Simulation summary

Formula  Case  Method  Remark  Result
Y-doped tetragonal (P42/nmc) HfO2 with Y on 12.5% of cation sites and compensating vacancies on 3.12% of O sites  zero stress, one Hf28Y4O62 special quasirandom structure (SQS)  HSE06 hybrid DFT  not checked against measurements; the tetragonal cell is distorted, and is tetragonal only on average  computed VBM–CBM gap (counting any defect levels) 6.0 eV
wurtzite-structure ZnO with 25% of its cation sites occupied by Mg  zero pressure, single Zn36Mg12O48 SQS realization, uniform (no nucleation or domain walls) switching through the layered hexagonal structure  HSE06 on r2SCAN+rVV10 geometries  -  computed VBM–CBM gap (at the transition state) 3.2 eV
(Zn, Hf)-codoped w-GaN with Zn on 12.5% and Hf on 12.5% of cation sites  zero stress, one Ga36Zn6Hf6N48 special quasirandom structure (SQS)  HSE06 hybrid DFT  this method missed its lab check  computed VBM–CBM gap (counting any defect levels) 2.5 eV
5-layer stack of GaSe in AbbA CaaC AbbA CaaC AbbA stacking  stacking listed bottom to top, anions in uppercase  HSE06 on r2SCAN+rVV10 geometries  not checked against measurements  computed VBM–CBM gap 2.0 eV
sphalerite-structure Al0.75Sc0.25N:Y (16.7 at.% of cations)  zero stress, one Al28Sc12Y8N48 special quasirandom structure (SQS)  HSE06 on r2SCAN+rVV10 geometries  this method missed its lab check  computed VBM–CBM gap (counting any defect levels) 3.7 eV
(Be, Sn)-codoped w-AlN with Be on 8.33% and Sn on 8.33% of cation sites  zero stress, one Al40Be4Sn4N48 special quasirandom structure (SQS)  r2SCAN meta-GGA  the same calculation in HSE06 missed its lab check  computed VBM–CBM gap (counting any defect levels) 3.1 eV
Mn-substituted m-phase ZrO2 (P21/c) with a Mn cation fraction of 3.12% and a compensating O-vacancy fraction of 1.56%  zero stress, one Zr31MnO63 special quasirandom structure (SQS)  HSE06 hybrid DFT  not checked against measurements  computed VBM–CBM gap (counting any defect levels) 3.5 eV
Hf0.5Zr0.5O2:(La,Ta) in the polar Pca2₁ phase, on 3.12% and 3.12% of cation sites respectively  zero stress, one Hf15Zr15LaTaO64 special quasirandom structure (SQS)  HSE06 on r2SCAN+rVV10 geometries  not checked against measurements  computed VBM–CBM gap (counting any defect levels) 5.3 eV
wurtzite-structure AlN with 16.7% of its cation sites occupied by Sc  zero pressure, single Al40Sc8N48 SQS realization, uniform (no nucleation or domain walls) switching through the layered hexagonal structure  HSE06 on r2SCAN+rVV10 geometries  -  computed VBM–CBM gap (at the transition state) 3.5 eV
antipolar Pbca-ZrO2 with 6.25% of the host cations replaced by strontium and 3.12% of the oxygen sites left vacant to compensate  zero stress, one Zr30Sr2O62 special quasirandom structure (SQS)  r2SCAN meta-GGA  not checked against measurements  computed VBM–CBM gap (counting any defect levels) 4.2 eV
wurtzite-structure AlN with 25% of its cation sites occupied by Sc  film orientation (0001), 0% biaxial strain, single quasi-random Al36Sc12N48 supercell, lowest unconstrained path located for switching 48 formula units  HSE06 on r2SCAN+rVV10 geometries  -  computed VBM–CBM gap (at the transition state) 4.2 eV
Pca2₁ Hf0.5Zr0.5O2 with 12.5% Cr on cation sites, compensated by vacancies on 3.12% of O sites  zero stress, one Hf14Zr14Cr4O62 special quasirandom structure (SQS)  DFT (PBEsol)  not checked against measurements  computed VBM–CBM gap (counting any defect levels) 1.1 eV
antipolar HfO2 (orthorhombic, Pbca, No. 61) with cation-site occupancies of 6.25% La and 3.12% Ce and a compensating O-site vacancy fraction of 1.56%  zero stress, one Hf29La2CeO63 special quasirandom structure (SQS)  HSE06 on r2SCAN+rVV10 geometries  not checked against measurements  computed VBM–CBM gap (counting any defect levels) 4.0 eV
wurtzite Al0.67Sc0.33N with La on 8.33% of the cation sites  (0001) film at +3% biaxial strain, one quasi-random Al28Sc16La4N48 cell, uniform polarization reversal through the layered hexagonal structure  HSE06 on r2SCAN+rVV10 geometries  -  computed VBM–CBM gap (at the transition state) 2.2 eV
(Zn, V)-codoped w-AlN with Zn on 4.17% and V on 2.08% of cation sites  zero stress, single Al45Zn2VN48 SQS, lowest-energy unconstrained switching path found, 48 f.u. reversed  HSE06 on r2SCAN+rVV10 geometries  -  computed VBM–CBM gap (at the transition state) 2.5 eV
layered hexagonal (held flat) Al0.67Sc0.33N with Mg on 12.5% of the cation sites and compensating vacancies on 4.17% of the N sites  stress-free, one quasi-random Al26Sc16Mg6N46 cell  DFT-LDA  the same calculation in HSE06 missed its lab check  computed VBM–CBM gap (counting any defect levels) 0.5 eV